First-principles data

| formula | system | theory | remark | work function shift ΔΦ on coating (vacuum-level step, excluding band bending) [eV] |
|---|---|---|---|---|
| bare rutile GeO2(110) | ordered monolayer of the phosphonic acid C6H7O3P (R-PO(OH)2 → RPO3H* + H*, R = phenyl, H* on a surface anion), 2.8 molecules per nm², 1 per cell | r2SCAN+rVV10 on rev-vdW-DF2 geometries | this kind of calculation missed its lab check; sensitive to the slab's thickness; such changes were mostly too negative | -2.64 |